Computed values

otherwise clean Si(001)-(2×1) with one subsurface Ge atom directly below the reaction site, reaction BH2* → BH* + H* (decomposition of an adsorbed fragment; the group's H moves to a surface Si atom that is three or more bonds from its site, and its B atom bonds to a surface Si atom that is two bonds from its site) at the two atoms of one dimer (Si-BH2 and Si-H), 2.36 nm² cell | HSE06-D3(BJ)//r2SCAN+rVV10 (remark: r2SCAN+rVV10 missed its lab check on barriers; a spin crossing wasn't calculated; a structure isn't fully relaxed; the path was followed in a higher electronic state; the surface rearranged as it relaxed) | activation barrier: 2.13 eV | barrier for the reverse reaction: 2.58 eV
H-terminated Si(100)-(2×1) with one H per dimer atom, reaction Si-H* + AlCl3 → Si-AlCl2* + HCl (ligand exchange on a hydrogen-ended surface), 1.18 nm² cell | r2SCAN+rVV10 (remark: not checked against measurements) | transition-state energy relative to the adsorbed state: 1.49 eV | energy of the transition state above the separated reactants: 0.77 eV | reverse activation energy from the adsorbed products: 0.36 eV | Ea,overall incl. desorption (largest energy increase from any state to a later one): 1.71 eV
dried amorphous SiO2, with strained, exposed Si and 1.4 free OH per nm², reaction O-H* + HfCl4 → O-HfCl3* + HCl (first ligand exchange), 1.45 nm² cell | r2SCAN+rVV10 (remark: this method missed its lab check on barriers; a higher saddle may lie on the way; a lower path may exist; one patch of a glass that a learned potential made) | transition-state energy relative to the adsorbed state: 0.90 eV | energy of the transition state above the separated reactants: -0.33 eV | reverse activation energy from the adsorbed products: 0.48 eV | Ea,overall incl. desorption (largest energy increase from any state to a later one): 0.91 eV
a-Si3N4 with 4.3 NH2/nm² and 4.3 NH/nm², reaction benzotriazole → C6H4N3* + H* (by N-H scission, opening one of the surface's Si-N bonds), 1.16 nm² cell | rev-vdW-DF2//r2SCAN+rVV10 (remark: r2SCAN+rVV10 missed its lab check on barriers; its edge-sharing tetrahedra may be unusually reactive; one patch of a glass that a learned potential made; the slab has a lower form) | ΔE‡ (from the adsorbed state): 0.45 eV | saddle-point energy relative to the isolated reactants: -0.58 eV
otherwise H-passivated Ge(110) surface, reaction NH3(g) → NH2* + H* (dissociative adsorption) at two bonded surface atoms (bare Ge and bare Ge), 1.36 nm² cell | HSE06-D3(BJ)//r2SCAN+rVV10 with a ωB97M-V cluster correction (remark: r2SCAN+rVV10 missed its lab check on barriers) | transition-state energy relative to the adsorbed state: 1.75 eV | energy of the transition state above the separated reactants: 0.50 eV | barrier for the reverse reaction: 1.75 eV
clean TiN (100) facet, reaction MoCl5 → MoCl5* (between the inhibitors) at a full inhibitor layer of methanethiol (bound by MeSH → CH3S* + ½ H2; 6.2 per nm²), less one molecule per cell,, 1.78 nm² cell | optB88-vdW//r2SCAN+rVV10 (remark: not checked against measurements; its electronic state is in doubt; the adsorbed precursor is ionized, so this holds only at about one per cell; the top may be a constrained point on the way into the layer) | ΔE‡ (from the adsorbed state): 0.08 eV
fluorinated monoclinic HfO2(-111), with 18.3 F per nm², ligand transfer F* + Zn(CH3)2 → CH3* + ZnF(CH3), which hands CH3 to a top Hf atom (originally bonded to 5 F and 3 O), 1.31 nm² cell | RPBE//r2SCAN+rVV10 (remark: r2SCAN+rVV10 missed its lab check on barriers; a lower path may exist; the starting site has a lower form; the surface is metastable, as it has a lower form) | ΔE‡ relative to the adsorbed state: 1.08 eV | ΔETS (relative to the separated reactants): 1.43 eV | reverse activation energy from the adsorbed products: 1.86 eV | Ea,overall (largest rise from any state to a later one, incl. desorption): 1.76 eV